Simulation summary

formula	space group	system	theory	remark	energy of substitution [eV]
PbCdSeTe	R3m	Sb substituting for Se, 1 in 7	r²SCAN+rVV10	doubtful: it includes the strain energy of another functional's geometry	1.64
Sc2In2GaN5	Cm	carbon substituting for nitrogen (C(N)) (site 4 of 5), 1 in 15	DFT (PBE)	doubtful: it includes the strain energy of another functional's geometry	3.03
In2GaSb3	Cm	selenium substituting for antimony (Se(Sb)) (next to 2 Ga and 2 In), 1 in 15	DFT (r2SCAN)	doubtful	-0.23
ZrTiCu2	Cm	silver substituting for copper (Ag(Cu)) (site 1 of 3), 1 in 12	DFT (PBEsol)	-	0.43
V2AlC MAX phase	P6_3/mmc	gallium substituting for aluminum (Ga(Al)), 1 in 8	SCAN	doubtful: it includes the strain energy of another functional's geometry	-0.01
InN	-	carbon substituting for nitrogen (C(N)), 1 in 18	SevenNet-0 (machine-learned potential)	-	2.27
ZnAlGaSe4	I-4	indium substituting for gallium (In(Ga)), 1 in 5	DFT (PBE)	doubtful: it includes the strain energy of another functional's geometry	0.19
WTaO4	P-42_1m	chlorine substituting for oxygen (Cl(O)) (next to 2 Ta and 1 W), 1 in 16	DFT (r2SCAN)	-	3.58